Relaxed structures from a DFT study of a regular O atom near the interface of SiO2 on the polar faces of 4H-SiC

They can include metastable forms and reference structures, such as a clean host or a free molecule. Learned potentials proposed many of the starting structures, and made any amorphous part.

A reaction's end (C91H9O63Si120, charge +1), relaxed in HSE06:
283
Lattice="11.0972 0 0 -0.4268 11.089 0 -0.8096 0.6209 25.9901" pbc="T T T"
C 4.06 4.635 0.512
C 3.168 7.628 0.638
C 7.964 1.05 0.742
C 4.938 1.634 0.654
C 0.969 5.303 0.731
C 6.156 6.865 0.712
C 8.276 9.033 0.714
C 10.852 0.117 0.777
C 1.888 2.384 0.771
C 10.015 3.054 0.8
C 7.033 3.893 0.79
C 9.184 6.071 0.817
C 0.183 8.293 0.816
C 5.307 9.819 0.791
C 2.319 10.564 0.771
Si 3.63 2.899 1.24
Si 2.752 5.854 1.177
Si 5.737 5.132 1.302
Si 4.876 8.088 1.34
Si 7.035 10.33 1.279
Si 1.46 0.665 1.391
Si 6.598 2.178 1.361
Si 0.608 3.582 1.394
Si 8.738 4.322 1.4
Si -0.225 6.587 1.445
Si 7.854 7.324 1.358
Si 1.896 8.822 1.353
Si 9.983 9.503 1.387
Si 4.036 11.045 1.369
Si 9.634 1.368 1.507
C 2.751 5.845 3.13
C 6.595 2.153 3.246
C 3.622 2.899 3.168
C 5.728 5.114 3.203
C 7.876 7.322 3.241
C 4.878 8.074 3.224
C 1.906 8.808 3.24
C 7.035 10.315 3.199
C 4.036 11.038 3.249
C 1.469 0.67 3.27
C 9.602 1.39 3.342
C 0.62 3.611 3.271
C 8.736 4.359 3.272
C -0.221 6.574 3.298
C 10 9.524 3.268
Si 5.31 3.389 3.845
Si 2.343 4.127 3.822
Si 4.448 6.343 3.825
Si 6.592 8.574 3.838
Si 6.172 0.431 3.864
Si 3.186 1.181 3.859
Si 0.211 1.897 3.924
Si 8.299 2.635 3.894
Si 10.445 4.846 3.896
Si 7.438 5.597 3.857
Si 1.498 7.074 3.853
Si 9.582 7.806 3.891
Si 3.607 9.309 3.867
Si 0.619 10.028 3.884
Si 8.726 10.752 3.902
C 5.314 3.382 5.747
C 2.345 4.127 5.736
C 4.454 6.345 5.731
C 1.494 7.074 5.75
C 6.59 8.568 5.739
C 6.171 0.418 5.758
C 3.185 1.174 5.763
C 0.201 1.899 5.799
C 8.297 2.634 5.776
C 10.443 4.851 5.775
C 7.442 5.598 5.751
C 9.585 7.809 5.775
C 3.608 9.305 5.763
C 0.621 10.031 5.779
C 8.724 10.756 5.784
Si 1.482 0.67 6.4
Si 9.579 1.397 6.384
Si 6.586 2.139 6.375
Si 3.614 2.894 6.383
Si 0.641 3.631 6.378
Si 8.728 4.363 6.372
Si 5.73 5.113 6.358
Si 2.763 5.845 6.379
Si -0.215 6.58 6.369
Si 7.865 7.33 6.361
Si 4.885 8.068 6.367
Si 1.908 8.799 6.386
Si 10.01 9.533 6.398
Si 7.016 10.279 6.394
Si 4.037 11.028 6.387
C 5.727 5.114 8.245
C -0.212 6.585 8.248
C 7.862 7.337 8.242
C 1.479 0.673 8.293
C 9.577 1.394 8.26
C 6.583 2.128 8.262
C 3.614 2.888 8.285
C 0.646 3.631 8.259
C 8.731 4.36 8.255
C 2.76 5.844 8.28
C 4.887 8.066 8.266
C 1.907 8.798 8.28
C 10.01 9.538 8.287
C 7.015 10.283 8.291
C 4.036 11.023 8.288
Si 10.041 3.109 8.845
Si 6.992 3.86 8.832
Si 9.163 6.118 8.822
Si 7.876 0.921 8.913
Si 4.884 1.655 8.93
Si 1.91 2.404 8.916
Si 4.034 4.612 8.91
Si 1.054 5.349 8.905
Si 6.165 6.833 8.884
Si 3.189 7.568 8.909
Si 0.197 8.303 8.897
Si 8.296 9.05 8.903
Si 5.311 9.785 8.913
Si 2.331 10.524 8.905
Si -0.664 11.269 8.903
C 10.053 3.096 10.71
C 6.983 3.849 10.688
C 9.161 6.124 10.674
C 7.88 0.925 10.834
C 1.908 2.412 10.826
C 4.039 4.613 10.821
C 1.052 5.346 10.818
C 6.166 6.831 10.785
C 3.193 7.569 10.819
C 0.192 8.298 10.791
C 8.293 9.05 10.808
C 5.312 9.783 10.824
C 2.325 10.524 10.798
C -0.669 11.277 10.8
C 4.881 1.653 10.866
Si 8.734 4.357 11.089
Si 1.47 0.677 11.391
Si 6.607 2.168 11.44
Si 0.604 3.626 11.448
Si 5.77 5.094 11.383
Si 2.764 5.846 11.447
Si -0.258 6.563 11.391
Si 7.881 7.299 11.385
Si 1.896 8.798 11.408
Si 10.014 9.545 11.393
Si 7.017 10.284 11.436
Si 4.021 10.996 11.447
Si 9.593 1.43 11.453
Si 3.6 2.907 11.483
Si 4.901 8.057 11.455
C 8.737 4.337 12.815
C 1.472 0.675 13.255
C 5.818 5.08 13.268
C -0.287 6.532 13.295
C 7.899 7.27 13.284
C 1.876 8.794 13.287
C 10.013 9.561 13.268
C 9.592 1.456 13.446
C 6.621 2.177 13.402
C 0.564 3.63 13.405
C 2.784 5.86 13.355
C 4.919 8.05 13.404
C 7.012 10.287 13.36
C 4.014 10.975 13.38
C 3.578 2.924 13.453
Si 10.194 4.795 13.84
Si 7.639 5.436 13.791
Si 9.595 7.813 13.844
Si 6.15 0.436 13.885
Si 3.148 1.152 13.899
Si 8.369 2.887 13.882
Si 4.553 6.292 13.92
Si 1.418 7.068 13.89
Si 0.618 10.042 13.877
Si 8.739 10.781 13.938
Si 0.241 1.881 13.991
Si 5.341 3.424 13.958
Si 2.241 4.203 14.036
Si 6.66 8.513 13.966
Si 3.549 9.194 14.02
C 8.723 4.412 15.134
H 1.263 7.148 15.338
O 4.795 6.154 15.55
O 9.54 7.948 15.474
O 0.693 10.217 15.522
O 3.056 0.956 15.566
O 0.529 1.675 15.647
O 5.493 3.614 15.594
O 6.987 8.567 15.596
O 8.722 10.518 15.569
O 5.733 0.527 15.654
H 4.732 0.6 15.712
O 1.993 4.482 15.654
O 3.344 8.958 15.652
Si 8.489 9 16.128
Si 1.585 0.528 16.213
H 8.707 4.458 16.218
Si 5.174 4.907 16.523
H 10.475 1.828 17.096
Si 2.392 5.132 17.091
O 2.454 6.747 17.074
Si 3.08 8.241 17.107
Si 6.247 0.767 17.278
O 7.506 1.739 17.256
O 3.868 4.561 17.406
O 6.258 5.258 17.658
O 8.751 8.948 17.692
O 4.537 8.196 17.796
O 6.106 10.378 17.815
O 1.292 11.49 17.809
O 4.923 1.464 17.861
O 10.056 1.565 17.924
O 2.082 9.086 18.057
O 1.492 4.595 18.32
Si 8.644 2.158 18.367
O 8.695 3.773 18.496
Si 5.591 9.056 18.641
O 8.948 6.471 18.683
Si 8.404 7.977 18.932
Si 1.492 10.309 18.941
O 6.789 8.064 19.043
Si 4.526 2.251 19.245
O 2.965 2.616 19.283
Si 5.868 5.062 19.261
O 5.457 3.517 19.473
Si 8.691 5.074 19.475
O 0.072 10.034 19.64
O 8.169 1.433 19.732
Si 1.858 3.727 19.655
H 4.826 5.977 19.715
O 4.901 9.624 19.961
O 7.221 5.245 20.124
O 0.508 3.01 20.178
O 2.523 10.635 20.163
O 9.071 8.578 20.253
O 4.911 1.199 20.388
O 9.78 4.851 20.632
Si 4.056 10.767 20.706
Si -0.995 9.686 20.809
O 2.417 4.664 20.874
Si 8.66 1.15 21.255
Si -0.529 3.596 21.29
O 9.241 10.971 21.279
O 9.513 2.457 21.7
O 1.047 6.694 21.77
O -0.225 9.018 22.062
O 7.334 0.916 22.168
Si 1.644 5.243 22.186
O 4.532 10.631 22.242
O 0.401 4.209 22.483
Si 0.196 7.639 22.772
Si 5.628 11.519 23.07
O 9.97 6.802 23.225
O 2.529 5.482 23.515
O 5.216 1.566 23.818
O 1.15 7.925 24.049
O 8.835 4.466 24.123
O 4.134 3.703 24.241
O 9.745 2.032 24.328
O 5.071 6.003 24.321
O 3.934 8.194 24.286
O 6.671 8.259 24.3
O 2.378 10.124 24.349
O 6.186 10.672 24.309
O 0.002 11.264 24.348
O 2.631 1.589 24.381
O 8.721 10.375 24.357
Si 9.588 5.884 24.494
Si 3.683 5.174 24.618
Si 4.087 2.205 24.758
Si 5.316 7.522 24.836
Si 2.44 8.571 24.78
Si 7.322 9.677 24.852
Si 1.5 11.331 24.92
Si 9.633 11.634 24.905
Si 8.794 3.126 25.067
O -0.1 5.677 25.31
O 7.44 2.153 25.357
O 8.547 6.766 25.374
H 0.996 3.012 25.667
H 6.253 4.501 25.686
H -0.646 8.869 25.712
H 4.466 10.45 25.689
